| compound | space group | system | theory | remark | result | expt. |
|---|---|---|---|---|---|---|
| HgGa$_2$Se$_4$ | P$\bar{4}$2m, tetragonal | - | HISS | - | theoretical E$_g$ (direct) 2.028 eV | HgGa2Se4 (thiogallate, I-4): smallest direct gap 1.95 eV (300 K, optical) |
| Zr$_2$Al | I4/mcm, tetragonal | - | r2SCAN+SOC | - | mean atomic volume 21.0 Å³ per atom | - |
| ordered Mg$_{0.5}$Zn$_{0.5}$IrGa | P$\bar{3}$m1, trigonal | - | PET-MAD-S 1.6 (machine-learned potential) | - | formation enthalpy -0.43 eV atom⁻¹ | - |
| BaTiPb2O6 | P4mm | - | BLYP | - | mean atomic volume 16.5 Å³ per atom | - |
| Ca$_2$MgO$_3$ | Immm, orthorhombic | at 4.5 GPa | DFT-r2SCAN | - | lowest zone-center optical phonon frequency (negative if imaginary) 92.42 cm-1; mean electronic dielectric constant ε$_∞$ 3.443; long-wavelength index of refraction (isotropic average) 1.855 | - |
| 211 MAX phase V$_2$AlC | - | +1.5% uniaxial strain parallel to [1$\bar{1}$00] | DFT-r2SCAN | without LO-TO splitting | highest phonon wavenumber at q = 0 (without LO–TO splitting) 702 cm-1 | - |
| ordered CdS$_{0.25}$Se$_{0.75}$ | R3m, rhombohedral | under biaxial strain of +1% in the (0001) plane | Stillinger-Weber (force field) | - | mean atomic volume 27.3 Å³ per atom | - |
| Ba3SrHf2S8 | C2 | - | ωB97X | - | theoretical energy gap 8.54 eV | - |
| Ba$_2$AuP | R$\bar{3}$m, rhombohedral | - | DFT-HSE06 | - | theoretical energy gap 1.29 eV | - |
| ZrTi4VN6 | R3 | - | PET-OMat-S (machine-learned potential) | - | bulk modulus B 250 GPa | - |
| TaCuGeSi | P4/nmm | - | DFT-PBEsol | - | formation enthalpy -0.31 eV atom⁻¹ | - |
| TiTa$_5$Pt$_2$ | P$\bar{4}$m2, tetragonal | - | EAM (force field) | - | lowest zone-center optical phonon frequency (negative if imaginary) 66.07 cm-1 | - |
| stannite Cu$_2$CdSnS$_4$ | I$\bar{4}$2m, tetragonal | +2.4% uniaxial strain parallel to [001] | DFT-HSE06 | - | theoretical E$_g$ (direct) 1.202 eV; strain-induced change in total energy 1.694 meV per atom; uniaxial normal stress (compression negative) 1.080 GPa | unstrained Cu2CdSnS4 (tetragonal, I-42m): band gap 1.39 eV |
| CaAgCuSi2 | I-4m2 | - | r2SCAN+SOC | - | formation enthalpy -0.33 eV atom⁻¹ | - |
| WSi | P2$_1$3, cubic | using the CrSi cell parameters | DFT-r2SCAN | - | density of electronic states g(E) within roughly 0.2 eV on either side of the Fermi level 0.449 states/eV per atom | - |
| ZnAlGaSe$_3$Te | P1, triclinic | - | DFT-PBEsol | - | formation enthalpy -0.61 eV atom⁻¹ | - |
| HfTiZnIn | P4mm, tetragonal | - | DFT (LDA) | - | density of electronic states g(E) within roughly 0.2 eV on either side of the Fermi level 0.885 states/eV per atom; Fermi-surface average of v$_F$ 2.754 10⁵ m/s | - |
| ScNbCo$_4$ | F$\bar{4}$3m, cubic | under biaxial strain of -1% in the (110) plane | DFT-PBEsol | - | mean atomic volume 12.3 Å³ per atom | - |
| SiS$_2$ | P3$_2$21, trigonal | at 3 GPa | HISS | - | theoretical E$_g$ (direct) 3.992 eV | - |
| CaMgC$_4$ | Cmmm, orthorhombic | - | PET-MAD-S 1.6 (machine-learned potential) | - | mean atomic volume 15.3 Å³ per atom | - |
| SrMgCu | P4/nmm, tetragonal | - | DFT-PBEsol | - | mean atomic volume 25.4 Å³ per atom | - |
| rutile SnO2 | P42/mnm | at 15 GPa | DFT-PBEsol | without LO-TO splitting | highest phonon wavenumber at q = 0 (without LO–TO splitting) 818 cm-1 | SnO2 (rutile, P42/mnm) at ambient pressure: highest zone-centre phonon 776 cm⁻¹ (single crystal, B2g, Raman) |
| Ca$_3$Ta$_2$O$_8$ | C2/m, monoclinic | - | DFT-r2SCAN | doubtful: two programs disagree under PBEsol | CBM effective mass 0.51 m_0 | - |
| NaTlSeS2 | Cc | - | PET-MAD-S 1.6 (machine-learned potential) | - | mean atomic volume 27.5 Å³ per atom | - |
| ZnNbF6 | P312 | - | rSCAN | doubtful: it includes the strain energy of another functional's geometry | formation enthalpy -2.95 eV atom⁻¹ | - |
| Ag$_4$RhNi | I422, tetragonal | - | DFT-r2SCAN | - | magnetization M 0.21 Bohr magnetons per atom | - |
| GaP2 | Pa-3 | - | HSE12s | - | mean atomic volume 17.7 Å³ per atom | - |
| CdGa$_4$Sb$_4$Se | R3m, rhombohedral | - | DFT-r2SCAN | - | mean atomic volume 28.9 Å³ per atom | - |
| Al$_2$BP$_3$ | I$\bar{4}$m2, tetragonal | sheared by +6.75% between the [110] and [001] axes | MGGAC | - | theoretical E$_g$ (direct) 1.753 eV | - |
| Hf$_2$N$_2$Se | P6$_3$/mmc, hexagonal | - | DFT-PBEsol | - | hole effective mass (harmonic mean over directions) 0.394 m_0; arithmetic mean of the Voigt and Reuss shear moduli 77.31 GPa; modulus of elasticity (Hill average) 201.3 GPa; C11 280.6 GPa; C12 152.6 GPa | - |
| Ni2Cu2Al | I4/mmm | +1% biaxial strain in the (001) plane | DFT-r2SCAN | - | lowest zone-center optical phonon frequency (negative if imaginary) 164.6 cm-1 | - |
| B4P2AsSb | P-4m2 | - | GFN1-xTB (tight binding) | - | aggregate shear-wave velocity V$_S$ 4.932 km s⁻¹; θ$_D$ from elastic constants 683.2 K | - |